PBEsol ΔSCF on r2SCAN+rVV10 geometries run on TMS-functionalized α-cristobalite SiO2(101) with 2.4 O-TMS and 2.4 OH per nm², O atom (in O2; bonded to O, and to C of the surface; accepting an H bond from O) of reacted O2 (turned into CH3O2 (with CH3 from the slab, on Si)), coverage = 0.61/nm2 (remark: not checked against measurements; one of several forms of this termination; other products may be lower; less sure, as electrons probably drifted into a level that the hole pulls down) finished: ΔBE(O 1s) vs. gas-phase H2O (reference O bonded to 2 H) = -0.85 eV
LAK ΔSCF on r2SCAN geometries run on monoclinic HfO2(010) between TiN(001) electrodes with 7.5 more O per nm², O atom (bonded to 4 Hf at 2.13 to 2.37 Å; 2.0 Å from the defect's centre; 4.5 Å into the monoclinic HfO2(010) from the electrode's outer plane) at an O vacancy (4.4 Å into the monoclinic HfO2(010) from the electrode's outer plane) in a stack (remark: atoms' shifts narrowly missed their lab check; one small model of the interface) finished: O 1s binding energy shift with respect to the same atom without the defect = 0.77 eV
LAK ΔSCF on r2SCAN geometries run on amorphous InZnO_x (In/Zn = 1/5), O atom (neighbours Zn at 1.97 Å (which has 3 O), Zn at 1.97 Å (4 O), Zn at 1.98 Å (4 O), In at 2.13 Å (5 O); 3.66 Å from the defect) at an O vacancy holding one H (charge +1; as H on metal; the missing O was bonded to 1 In and 3 Zn; nearest metals Zn at 1.9 Å, Zn at 2.0 Å, In at 2.4 Å, Zn at 2.8 Å and Zn at 3.1 Å) (remark: not checked against measurements; a learned potential made the glass; without the cell's charged background, about 0.2 eV higher per unit of positive charge) finished: O 1s core-level binding energy shift relative to the O average in the defect-free film = 0.63 eV
LAK ΔSCF on r2SCAN geometries run on amorphous InGaZnO4, O atom (neighbours Ga at 1.84 Å (which has 4 O), Zn at 1.93 Å (4 O), Zn at 2.05 Å (4 O); 2.95 Å from the defect) at an O vacancy (charge 0; the missing O was bonded to 1 Ga and 3 Zn; nearest metals Zn at 1.7 Å, Zn at 1.8 Å, Ga at 1.8 Å, Zn at 2.6 Å and In at 3.4 Å) (remark: not checked against measurements; a learned potential made the glass) finished: O 1s core-level binding energy shift relative to the O average in the defect-free film = -0.22 eV